Simulation summary

Sn3GeC4 (Amm2); SOGGA11; ε∞ (isotropic average): 9.175; long-wavelength index of refraction (isotropic average): 3.029
BaZnO2 (P3121), -3.6% uniaxial strain along [0001]; PBEsol+D3(BJ); ε∞ (isotropic average): 4.243; long-wavelength index of refraction (isotropic average): 2.060; birefringence Δn (ne − no): 0.006
InGa3Te4I4 (P1); r²SCAN+D3(BJ) (remark: doubtful); ε∞ (isotropic average): 6.028; long-wavelength index of refraction (isotropic average): 2.455
theta-Al2O3 (C2/m); BLYP; ε∞ (isotropic average): 3.044; long-wavelength index of refraction (isotropic average): 1.745; vs observed: Al2O3 (corundum): refractive index = 1.768 (white sapphire); Al2O3 (phase not stated): electronic permittivity = 3.1 (square of refractive index)
Zn3CdSTe3 (Cm); DFT (PBEsol) (remark: doubtful); ε∞ (isotropic average): 8.538; long-wavelength index of refraction (isotropic average): 2.922
Sr2CAs2BrI (Cm); DFT-LDA (remark: doubtful); ε∞ (isotropic average): 5.678; long-wavelength index of refraction (isotropic average): 2.383
CsAcSe2 (R-3m); r²SCAN+D3(BJ)-ATM; ε∞ (isotropic average): 4.503; long-wavelength index of refraction (isotropic average): 2.122; birefringence Δn (ne − no): -0.165
Fr2ScInI6 (Fm-3m); SOGGA11; ε∞ (isotropic average): 3.028; long-wavelength index of refraction (isotropic average): 1.740; birefringence Δn (ne − no): 0.000
Zn5Se3STe (Cm); DFT (PBEsol) (remark: doubtful); ε∞ (isotropic average): 7.585; long-wavelength index of refraction (isotropic average): 2.754
cubic perovskite magnesium titanate; LDA+U; ε∞ (isotropic average): 5.785; long-wavelength index of refraction (isotropic average): 2.405; birefringence Δn (ne − no): 0.000; vs observed: MgTiO3 (geikielite (hexagonal), R-3): refractive index = 2.19 (mean index)
Be2Sn2P3As (C2); r2SCAN meta-GGA (remark: doubtful); ε∞ (isotropic average): 10.23; long-wavelength index of refraction (isotropic average): 3.198
Ag2TiS3 (Cc); DFT (PBEsol) (remark: doubtful); ε∞ (isotropic average): 10.27; long-wavelength index of refraction (isotropic average): 3.204
Cs5HBr4 (I4/m); DFT (PBEsol); ε∞ (isotropic average): 2.733; long-wavelength index of refraction (isotropic average): 1.653; birefringence Δn (ne − no): -0.001
BaS3 (Aea2), +2.4% uniaxial strain along [010], other dimensions held; DFT (PBEsol) (remark: doubtful); ε∞ (isotropic average): 5.269; long-wavelength index of refraction (isotropic average): 2.296
barium peroxide (BaO2) (Immm); r²SCAN+D3(BJ)-ATM; ε∞ (isotropic average): 3.221; long-wavelength index of refraction (isotropic average): 1.795; vs observed: BaO2 (I4/mmm): refractive index = 1.85 (at 589 nm, greatest principal value)
BeCd3S2Te2 (Cm); DFT (PBEsol) (remark: doubtful); ε∞ (isotropic average): 7.833; long-wavelength index of refraction (isotropic average): 2.799